Computed values

InAlSb$_2$ (P$\bar{4}$m2, #115), uniaxially strained by -1% along [100]
functional: DFT-PBEsol
average electron effective mass: 0.04 m0

BaSrZr$_2$O$_6$ (P4/mmm, #123), under biaxial strain of -2.4% in the (110) plane
functional: MACE-MPA-0+D3(BJ) (machine-learned potential)
volume: 14 Å³/atom